DFT results

When BCl3 adsorbed on bare Cu(110) (coverage 0.93 per nm², intact) is calculated with rev-vdW-DF2, the min. d(B–Cu), adsorbate B to surface Cu is 2.19 Å.